Simulation summary

Within HSE06 hybrid DFT, the SiO2/4H-SiC(11-20) interface with one nearby C atom replaced by B (d = 2.2 Å into 4H-SiC from interface 1) (remark: one site in one model; one charge is only metastable; includes a wider rearrangement of the stack; this method missed its lab check) is found to have a (+3/+2) charge transition level above the VBM of 4H-SiC of -0.13 eV.